Computed values

orthorhombic MgZnO2 (Pmc2₁) doped with Nb at 3.12% of the Mg sites, i.e. 6.6×10²⁰ Nb per cm³, periodically doped ordered alloy, neutral impurities, r2SCAN cell parameters from before doping, excluding SOC
functional: TASK on r2SCAN geometries
remark: not checked against measurements
ε_F − ε_c for the undoped host with a jellium background at matched electron concentration: 0.691 eV

Zn2SnO4 (P4122) with Zr on 6.25% of the Zn sites (1.5×10²¹ cm⁻³), periodic array of neutral dopants, site beside 6 O, at the undoped r2SCAN lattice, site symmetry 2, no spin-orbit coupling
functional: DFT (r2SCAN)
remark: not checked against measurements; another form is close in energy, and other methods may prefer it
Fermi level relative to the conduction band minimum: 1.814 eV